Calculated properties

r2SCAN predicts that an In atom (bonded to 6 O; 3.88 Å from the defect) at an O vacancy (charge +2; the missing O was bonded to 1 In and 2 Ga; nearest metals Ga at 2.1 Å, In at 2.1 Å, Ga at 2.2 Å, Ga at 2.6 Å and Ga at 3.4 Å) in a-In-Ga-O (cation ratio In:Ga = 1:2) (remark: not checked against measurements; a learned potential made the glass; without the cell's charged background, about 0.2 eV higher per unit of positive charge; with the core hole its sign may differ) has an initial-state contribution to the In 1s binding energy shift from the average over In atoms in the defect-free film of -0.17 eV and an initial-state contribution to the In 1s binding energy shift, referenced to the same atom with no defect present of 0.02 eV.

r2SCAN predicts that cleavage through a sheet of Se on Mo sites in the (100) plane of Mo in #229 (selenium sheet concentration 2.52/nm², equivalent to 1 in every 4 primitive planar cells, neutral supercell, split at an interlayer distance of 1.58 Å) (remark: r2SCAN probably overstates the clean faces' magnetism) has a decohesion stress at 0.25 Å opening without atomic relaxation of 27.5 GPa, a decohesion stress at 0.45 Å opening without atomic relaxation of 34.6 GPa, a decohesion stress at 0.58 Å opening without atomic relaxation of 35.5 GPa, a decohesion stress at 0.65 Å opening without atomic relaxation of 35.3 GPa, a decohesion stress at 0.9 Å opening without atomic relaxation of 32.0 GPa and a decohesion stress at 1.4 Å opening without atomic relaxation of 22.6 GPa.

r2SCAN+rVV10 predicts that the reaction W(CO)5* → W(CO)4* + CO* (further dissociation; following W(CO)6 → W(CO)5* + CO*; the grafted W is bonded to three Al of the surface) on unpassivated Al(111) surface (surface supercell of 1.10 nm²) (remark: not checked against measurements) has a ΔE_rxn of 0.52 eV and an energy of reaction to the product, lowest-energy site found of 0.38 eV.

r2SCAN gives MgZnO2 in space group Pmc2₁ with 3.12% Hf substitution on the Mg sublattice, 6.6×10²⁰ cm⁻³ (atomically ordered alloy, neutral dopants on a regular lattice, r2SCAN cell of the dopant-free crystal, SOC off) (remark: the same calculation in HSE06 missed its lab check) a calculated electron-induced band gap change in the pristine host (jellium model, equal carrier density) of -0.030 eV, an optical bandgap increase of the undoped host with as many excess electrons in a homogeneous neutralizing background of 1.085 eV, an optical effective mass for the same electron doping modelled by a uniform neutralising background instead of dopants of 0.504 m_e and a bare plasma energy of the jellium-doped host at the same electron density of 1.90 eV.

r2SCAN on r2SCAN+rVV10 geometries gives a Cl atom (bonded to Si) of intact adsorbed SiCl2 on NiSi(010) (clean surface, Pnma indexing, b = shortest axis) (θ = 0.89 nm⁻²) (remark: the thin slab distorts; the surface is metastable, as it has a lower form; at best metastable, as a reacted form is lower) a Cl Bader charge (ground state) of -0.75 e, a final-state Bader charge of Cl, including the core-hole charge of -0.07 e and a core-hole-induced increase in the adsorbate's Bader electron count (overestimates CT) of 0.80.

r2SCAN predicts that an O atom (bonded to 1 In and 3 Zn; 2.75 Å from the defect) at interstitial H (charge -1; as a hydroxyl; nearest metals In at 2.5 Å, Zn at 2.5 Å, In at 2.6 Å, In at 2.7 Å and In at 3.0 Å) in amorphous In-Zn oxide (In:Zn = 2:1) (remark: not checked against measurements; a learned potential made the glass; it may ionize in a larger cell; metals trap two of the electrons, and in HSE06 such forms are almost never as stable as charge +1; without the cell's charged background, about 0.2 eV higher per unit of positive charge; with the core hole its sign may differ) has an initial-state contribution to the O 1s binding energy shift from the average over O atoms in the defect-free film of -0.16 eV and an initial-state contribution to the O 1s binding energy shift, referenced to the same atom with no defect present of 0.39 eV.

PBEsol ΔSCF on r2SCAN+rVV10 geometries gives a surface Co atom (bonded to 9 Co, and to Al of the adsorbate; 0.1 Å below the adsorbate-free surface's top heavy atom; one of 2 alike) beside the adsorbed product of the step AlCl3 → AlCl2* + Cl* on Co(0001) (clean surface) (θ = 1.19 nm⁻²) (remark: its lab check passed, but had no case like this; the product may have lower forms; about the mean of a spin-split line) a Co 2p3/2 CLS relative to the substrate component of -0.10 eV.

rev-vdW-DF2 predicts that SiH3SiH2SiH2 on Si-terminated TaSi2(10-12) with 7.9 preadsorbed CH3 per nm² (A = 1.53 nm²) (remark: this method missed its lab check on clean surfaces; the surface itself rearranges; the layer rearranges into a higher form than its reference, and a lower one may exist; an adsorbed state may be short-lived; the layer has a lower arrangement that the search missed) has a change in adsorption energy relative to the clean surface (positive = weaker binding) of 1.75 eV.

HSE06 gives an Au interstitial defect in ordered GeSe0.25S0.75 in #2 (chemically ordered alloy, elemental reservoirs (Δμ_i = 0 for all species)) (remark: a lower state may be missing; not checked against measurements) a formation energy ΔE_f with the Fermi level at the center of the bandgap of 1.36 eV, a thermodynamically stable charge state at E_F = E_VBM + E_g/2 of 1 e, a formation energy E_f of the defect with charge +1 for a Fermi level at the top of the valence band of 0.55 eV and a formation energy E_f of the defect with charge -1 for a Fermi level at the top of the valence band of 2.74 eV.

PBEsol on HSE06 geometries predicts that Mg at the Si position next to vanadium at the Si position in 4H-SiC in #186 (4H polytype, charge -2, spin 1/2, on the quasi-cubic site of Si and the quasi-cubic site of Si, about C1 symmetry, nucleus: Si with 4 C at 1.82 to 1.90 Å, 3.05 Å from the atom with the most spin) has a spin-up minus spin-down electron count in the atom's Voronoi cell of 0.006 electrons.

r2SCAN+rVV10 gives the band of the scissor of SiH2 bonded to C and Ge (one mode per cell) at the reacting site after the step SiH3CH3(g) → SiH2CH3* + H* (at two bonded surface atoms (bare Ge and bare Ge)) on Ge(110) covered with hydrogen except at the reacting site (simulation cell of 1.4 nm²) (remark: not checked against measurements; the product may have lower forms) an IR intensity per cell from the dynamic dipole normal to the surface of 0.6 km/mol.

r2SCAN on HSE06 geometries predicts that Zr at the Y position next to Zr at the Y position in cubic Y2O3 in #206 (charge -1, spin 1/2, on the Y site with 6 O at a mean 2.28 Å and the Y site with 6 O at a mean 2.28 Å, about C1 symmetry, nucleus: Zr with 6 O at 2.16 to 2.26 Å, part of the defect and with the most spin) (remark: not checked against measurements) has an e²qQ/h (⁹¹Zr) of -34.0 MHz.

LAK on r2SCAN geometries gives AlSb (F-43m) with 6.25% of the Al atoms replaced by Cd (1.1×10²¹ cm⁻³) (periodically repeated neutral impurity, at the pure host's r2SCAN+rVV10 lattice constants, SOC not included) (remark: not checked against measurements) a ΔE on doping of the lowest split VBM level of -0.656 eV, a Bloch spectral weight of the lowest level of the split VBM of 9 %, an energy shift upon doping of the second-lowest component of the split valence band maximum of 0.186 eV and a spectral weight carried by the second-lowest component of the split valence band maximum of 88 %.

LAK on r2SCAN geometries predicts that an In atom (bonded to 5 O at 2.11 to 2.22 Å) in amorphous In-Ga-Zn-O (In:Ga:Zn = 3:1:1) (no defects, quench #8) (remark: such values missed their lab check, which had only other elements; a learned potential made the glass; the sign means little, as η is near 1) has a ¹¹⁵In C_Q of -221 MHz.

PBEsol + non-self-consistent spin-orbit coupling on rescaled r2SCAN geometries gives a free-standing 1.14 nm thick (001) film of TaP in #109 (non-symmetric slab, 8 layers of atoms, tantalum-terminated upper face decorated with ordered oxygen adatoms at an areal density of 9 nm⁻²) a Fermi-level DOS normalized per conductor atom of 0.235 states/(eV atom).

HSE06-D3(BJ)//r2SCAN+rVV10 predicts that the reaction AsHC(CH3)3* → AsH* + H* + CH2C(CH3)2(g) (β-hydride elimination; the group's β H atom goes to a surface Sb atom that is three or more bonds from its site) at two bonded surface atoms (Ga-AsHC(CH3)3 and Sb-H) on otherwise unpassivated GaSb(110) surface (surface supercell of 1.58 nm²) (remark: not checked against measurements) has a reaction energy to the separated products of 2.50 eV.

PBEsol ΔSCF on HSE06 geometries predicts that an Al atom (bonded to 1 F at 1.71 Å and 4 O at 1.82 to 2.05 Å; bonded to the added F; 2.2 Å into the amorphous Al2O3 from the interface) at an As dangling bond (backed by one As, one Ga and one In) with added F (charge -1; spin moment 1 μB; 0.2 Å into the In0.5Ga0.5As from the interface) in a stack of Al2O3/As-terminated In0.5Ga0.5As(001) (remark: atoms' shifts narrowly missed their lab check; one small model of the interface; the alloy is an ordered stand-in; the passivant doesn't stay bonded at the defect; the defect has rebonded away from its first site; the frozen core made Al's shifts 12% off in test molecules) has an initial-state contribution to the Al 2p core-level shift relative to the mean line position inside defect-free amorphous Al2O3 of -0.78 eV and a final-state contribution to the Al 2p core-level shift relative to the mean line inside defect-free amorphous Al2O3 of -0.06 eV.

r2SCAN with HSE06 band edges gives P on N's site in Ta3N5 in Cmcm (on the 8f site with 4 Ta neighbours at a mean 2.12 Å, with chemical potentials relative to the elements of -0.37 eV for P and -1.02 eV for N) (remark: not checked against measurements) a formation energy E_f of the defect with charge +2 for a Fermi level at the top of the valence band of -0.14 eV.

HSE06 predicts that Ge at the Al position next to Zn at the Al position in alpha-Al2O3 (charge -1, spin 1/2, about C3 symmetry, nucleus: Zn with 6 O at 1.93 to 2.22 Å, part of the defect, 2.8 Å from the atom with the most spin) (remark: this charge is never the stable one; the isotropic part lacks core polarization) has a ⁶⁷Zn HFC tensor eigenvalue of least magnitude of -0.95 MHz, a middle ⁶⁷Zn A-tensor principal value (ordered by magnitude) of -1.23 MHz and a ⁶⁷Zn A-tensor principal value (largest by magnitude) of -1.23 MHz.

HSE06-D3(BJ)//r2SCAN+rVV10 gives the reaction N-H* + HfI4 → N-HfI3* + HI (first ligand exchange) on β-Si3N4(0001) with 6.0 NH2 and 6.0 NH per nm² (1.50 nm² cell) (remark: not checked against measurements) an adsorption energy prior to reaction, negative for binding of -1.68 eV.

r2SCAN+rVV10 gives the etch step (*Si)2SiBr2 + H2O(g) → (*Si)SiBr2(OH) + *SiH (H2O breaking the Si-Si back bond; once the site has reacted with 1 Br2) on Si(100)-(2×1):Br with one Br per dimer atom (in-plane cell area of 1.18 nm²) (remark: includes the strain of a crowded layer; one ligand starts as a bridge to another atom) a zero-point energy correction to the adsorption energy prior to reaction of 0.05 eV.

r2SCAN predicts that Al at the Rh(111)/TiN(001) coincidence interface (substitution at the most compressed Rh site, coverage one solute per 1.00 nm², 16 and 11 surface cells matched, relative rotation 4.3°, TiN strained 2.4% and -0.8%) (remark: not checked against measurements; an idealized interface, with no sites tried inside the TiN) has an energy of the segregated solute minus that of the solute on a substitutional site in bulk Rh of -0.09 eV.

HISS predicts that near-interfacial O_i defect in an a-Al2O3/a-InGaZn4O7 stack (amorphous Al2O3 layer, 5.4 Å away from interface 2, bonded to 1 oxygen when the charge is +2 and to 4 aluminum when it is -2, Fermi level at the top of the valence band of amorphous InGaZn4O7, with respect to O2 molecules) (remark: one site in one model; its depth differs with its charge; not checked against measurements) has a formation energy of the defect with charge q = +1 of -0.45 eV.

r2SCAN on HSE06 geometries gives Tc at the Mg position in rock-salt MgO (charge +3, spin 1, about D4h symmetry, nucleus: Tc with 6 O at 1.93 to 2.01 Å, part of the defect and with the most spin) (remark: transition-metal guests' couplings missed their lab check; the orbital term is left out, and may be large) a ⁹⁹Tc Fermi contact coupling of -328 MHz and a technetium-99 anisotropic hyperfine coupling b (A∥ = a + 2b) of 60.7 MHz.

PBEsol gives a single Cu adatom at a B step (with a triangular microfacet) of Zr(0001) (remark: the same calculation in r2SCAN+rVV10 missed its lab check on barriers) an E_a for hopping on the upper terrace of 0.040 eV, a migration barrier along the step bottom, by hopping of 0.215 eV, an E_hop for descent over the step (from the upper edge) of 0.789 eV, a ΔE_ES for the hopping mechanism, E_TS(descent) − E_TS(terrace) of 0.792 eV, an exchange barrier for interlayer transport down the step, measured from the upper-edge site of 0.251 eV and an ES barrier for descent by exchange, E_saddle(step) − E_saddle(terrace) of 0.254 eV.

LDA gives polar orthorhombic (Pca21) ZrO2 with Sn on 6.25% of the cation sites ((111) film, -2% biaxial strain, Zr30Sn2O64 SQS cell, single domain, axis 1 = long axis, axis 3 ∥ P (fluorite reference)) (remark: not checked against measurements) a piezoelectric stress coefficient e33 of -2.47 C m⁻², a piezoelectric stress coefficient e31 of -1.16 C m⁻², a piezoelectric stress coefficient e32 of -1.93 C m⁻², a piezoelectric stress coefficient e15 of -0.13 C m⁻² and a piezoelectric stress coefficient e24 of 0.73 C m⁻².

binary-encounter-Bethe (BEB) theory on G0W0 levels//ωB97X-D3(BJ) predicts that gaseous SiH3(OtBu) (name: (tert-butoxy)silane) (remark: not checked against measurements) has a k_iz (Maxwellian, T_e = 2 eV) of 2.4e-16 m³/s, a k_iz (Maxwellian, T_e = 3 eV) of 2.5e-15 m³/s, a k_iz (Maxwellian, T_e = 5 eV) of 1.9e-14 m³/s and a k_iz (Maxwellian, T_e = 10 eV) of 1.1e-13 m³/s.

r2SCAN with HSE06 band edges predicts that K at the Ga position in ordered Ga0.75Al0.25P in #215 (ordered alloy, at the chemical-potential limit that minimizes the defect formation energy, μ_K = -0.84 eV and μ_Ga = -0.66 eV referenced to the elements) (remark: not converged with the cell's size; not checked against measurements) has a formation energy E_f of the defect with charge +2 for a Fermi level at the top of the valence band of 4.48 eV, a formation energy E_f of the defect with charge +1 for a Fermi level at the top of the valence band of 4.13 eV, a formation energy E_f of the defect with charge 0 for a Fermi level at the top of the valence band of 4.46 eV, a formation energy E_f of the defect with charge -1 for a Fermi level at the top of the valence band of 5.32 eV, a formation energy E_f of the defect with charge -2 for a Fermi level at the top of the valence band of 6.61 eV and a formation energy ΔE_f with the Fermi level at the center of the bandgap of 4.18 eV.

r2SCAN predicts that an O atom (bonded to 3 In and 1 Zn; 2.96 Å from the defect) at interstitial H (charge -1; as a hydroxyl; nearest metals Zn at 2.4 Å, Zn at 2.5 Å, In at 2.7 Å, In at 3.0 Å and Zn at 3.1 Å) in amorphous In-Ga-Zn-O (In:Ga:Zn = 5:1:3) (remark: not checked against measurements; a learned potential made the glass; it may ionize in a larger cell; metals trap two of the electrons, and in HSE06 such forms are almost never as stable as charge +1; without the cell's charged background, about 0.2 eV higher per unit of positive charge; with the core hole its sign may differ) has an initial-state contribution to the O 1s binding energy shift from the average over O atoms in the defect-free film of -0.14 eV and an initial-state contribution to the O 1s binding energy shift, referenced to the same atom with no defect present of -0.13 eV.

HSE06 on r2SCAN geometries predicts that an O atom (bonded to 3 In and 1 Zn; 3.96 Å from the defect) at interstitial H (charge +1; as a hydroxyl; nearest metals Zn at 2.2 Å, In at 2.5 Å, Zn at 2.5 Å, In at 2.5 Å and In at 2.6 Å) in amorphous In-Ga-Zn oxide (In:Ga:Zn = 5:1:6) (remark: such values missed their lab check; a learned potential made the glass) has a ¹⁷O quadrupolar coupling constant C_Q of 2.07 MHz.

r2SCAN+rVV10 predicts that the etch step SF4(g) → 2 F (each on 1 In) + SF2 (on 1 P) (SF4 breaking its S-F bond) on bare InP(110) (1.47 nm² cell) has a ZPE(product) − ZPE(separated reactants) of -0.04 eV.

PBE0-D3(BJ)/SMD//B3LYP-D4 predicts that the H2PO4⁻-induced splitting of the Si–N bond of the water-solvated silicon nitride cluster Si(NHSiH3)F2-NHSiH3 (3 added explicit waters, c(etchant) = 1 mol/L, along the associative path) (remark: this method missed its lab check; ωB97M-V's Si-N barriers are far below those from measured etch rates) has a largest free energy barrier at 25 °C measured from the reactants or any preceding minimum of 39.1 kJ/mol and a log10 of the Eyring rate constant per bond (s⁻¹) at 25 °C and 1 M etchant of 5.9.